| crystal | symmetry | method | single-crystal elastic constant C11 [GPa] | single-crystal elastic constant C12 [GPa] | single-crystal elastic constant C13 [GPa] | single-crystal elastic constant C22 [GPa] | single-crystal elastic constant C23 [GPa] | single-crystal elastic constant C33 [GPa] |
|---|---|---|---|---|---|---|---|---|
| YRuGa2 | P21/m | r2SCAN meta-GGA | 207 | 102 | 68.9 | 156 | 68.5 | 146 |